Hg4CdSe2Te3 (Imm2) | PET-OMat-S (machine-learned potential) | lowest optical phonon at the zone centre (negative if imaginary) 20.72 cm⁻¹
CdCu (P4/mmm) | DFT-HSE06 | lowest optical phonon at the zone centre (negative if imaginary) 153.9 cm⁻¹